Within DFT-r2SCAN, Ag5Zn2Al2 (space group P-1) is found to have a nearest neighbours (Zn–Zn) of 2.51 Å, a nearest neighbours (Ag–Zn) of 2.66 Å and a nearest neighbours (Ag–Al) of 2.69 Å.

Within DFT-r2SCAN, Na3NpZr2S6 (space group C2/m) is found to have a states at Fermi level with spin-orbit coupling of 0.35 per eV per atom.

Ca6MnP5 (space group P63/mcm) was studied in r2SCAN+rVV10, where its site moments (Mn) equals 3.31 μB.

HfTeO5 (space group C2/c) was studied in DFT-r2SCAN, where its mean Bader charge (Hf) equals 2.79 e, its mean Bader charge (Te) equals 3.58 e and its mean Bader charge (O) equals -1.27 e.

Within DFT-r2SCAN, Hf3Ru4P4 (space group Immm, no. 71) is found to have an electrons per atom (filled shells, Hf 5d) of 3.1, a band centre from the Fermi level (filled shells, Hf 5d) of -3.31 eV, an electrons per atom (filled shells, Ru 4d) of 7.3, a band centre from the Fermi level (filled shells, Ru 4d) of -3.10 eV, an electrons per atom (filled shells, P 3p) of 3.5 and a band centre from the Fermi level (filled shells, P 3p) of -5.36 eV.

CsErSiS4 (space group P212121, no. 19) was studied in r2SCAN+rVV10, where its distance to the next valence band equals 0.00 eV.

Within DFT-r2SCAN, Ta2VB4 (space group Immm) is found to have an electrons per atom (filled shells, Ta 5d) of 4.0, a band centre from the Fermi level (filled shells, Ta 5d) of -3.76 eV, an electrons per atom (filled shells, V 3d) of 3.9, a band centre from the Fermi level (filled shells, V 3d) of -2.96 eV, an electrons per atom (filled shells, B 2p) of 2.6 and a band centre from the Fermi level (filled shells, B 2p) of -5.59 eV.

Within DFT-r2SCAN, YMgAl (space group P-62m, no. 189) is found to have a nearest neighbours (Mg–Al) of 2.86 Å and a nearest neighbours (Y–Al) of 3.15 Å.

C8H8Cl3N3O4S2 (space group P-1) was studied in DFT-HSE06, where its theoretical least direct gap equals 4.36 eV and its theoretical band gap with spin-orbit coupling equals 4.31 eV.

Sc6FeSn2 (space group P-62m, no. 189) was studied in DFT-r2SCAN, where its volume equals 23 Å³/atom.

Within r2SCAN shifted to the HSE06 gap, Bi2O(SO4)2 (space group P-1, no. 2) is found to have a refractive index at long wavelengths of 1.89, an electronic permittivity of 3.58, a refractive index at 589 nm of 1.93, a birefringence at long wavelengths of 0.014, a birefringence at 589 nm of 0.016 and a Abbe number of 36.

Nb6GaSb (space group Pm-3, no. 200) was studied in DFT-r2SCAN, where its log moment slope with log volume equals 1.56 and its hydrostatic bulk modulus equals 174 GPa.